With HSE06 on r²SCAN geometries, we obtain for an O atom (bonded to 1 In and 2 Ga; 2.97 Å from the defect) at an O vacancy holding two H (charge +2; as one H on metal and a hydroxyl; the missing O was bonded to 1 In and 2 Ga; nearest metals Ga at 1.7 Å, In at 2.2 Å, Ga at 2.5 Å, Zn at 3.0 Å and Ga at 3.5 Å) in low-density non-crystalline InGaZnO4 (mass density 5.53 g/cm³) (remark: such values missed their lab check; a learned potential made the glass) a quadrupole coupling C_Q of ¹⁷O of 3.96 MHz.